DFT results

NiSi (nickel monosilicide) (space group Pnma), Pd solute, chemical potentials bounded by the elemental phases or spontaneous vacancy formation, competing compounds not considered by PBEsol on r²SCAN geometries (remark: the same calculation in r2SCAN missed its lab check; may not be converged with the cell's size; this route is in doubt) -> equilibrium activation energy for diffusion by the Si vacancy mechanism, relative to its most stable site (Ni-rich limit) 2.17 eV, equilibrium activation energy for diffusion by the Si vacancy mechanism, relative to its most stable site (Si-rich limit) 5.71 eV
TiSi$_2$ (titanium disilicide) (space group Fddd), Ge solute, chemical potentials bounded by the elemental phases or spontaneous vacancy formation, competing compounds not considered by DFT (r2SCAN) (remark: this method missed its lab check) -> equilibrium activation energy for diffusion by the Si vacancy mechanism, relative to its most stable site (Ti-rich limit) 2.08 eV, equilibrium activation energy for diffusion by the Si vacancy mechanism, relative to its most stable site (Si-rich limit) 2.87 eV
TaSi$_2$ (tantalum disilicide) (space group P6$_2$22), Cu solute, chemical potentials bounded by the elemental phases or spontaneous vacancy formation, competing compounds not considered by DFT (r2SCAN) (remark: this method missed its lab check) -> equilibrium activation energy for diffusion by the Si vacancy mechanism, relative to its most stable site (Ta-rich limit) 2.47 eV, equilibrium activation energy for diffusion by the Si vacancy mechanism, relative to its most stable site (Si-rich limit) 3.16 eV